Computed values

crystal; space group; case; method; result
In₂GaP₂Bi; P3m1, No. 156; biaxial ε∥ = -1%, (0001) plane; LDA; "density of electronic states g(E) within roughly 0.2 eV on either side of the Fermi level 0.033 states/eV per atom; strain-induced change in total energy 2.228 meV per atom; mean in-plane stress (negative in compression) -1.363 GPa"
ReTe2; R3m; -; PBE; "density of electronic states g(E) within roughly 0.2 eV on either side of the Fermi level 0.843 states/eV per atom; mean magnitude of the group velocity on the Fermi surface 2.417 10⁵ m/s"